First-principles data

Rb2LaOsO6 [Fm-3m, cubic], zirconium-on-lanthanum substitution (ZrLa), site fraction 1/4 by r²SCAN → substitutional energy 0.16 eV
magnesium nitride [Ia-3, cubic], nickel-on-magnesium substitution (NiMg), site fraction 1/24 by MS-PBEl (remark: doubtful: it includes the strain energy of another functional's geometry) → substitutional energy 2.44 eV
Sn5Ge7 [P3, trigonal], manganese-on-tin substitution (MnSn) (next to 1 Ge and 3 Sn), site fraction 1/15 by GGA-PBEsol → substitutional energy 1.70 eV
Ca3TlN [Pm-3m, cubic], lead-on-calcium substitution (PbCa), site fraction 1/24 by LDA (remark: doubtful: it includes the strain energy of another functional's geometry) → substitutional energy 1.21 eV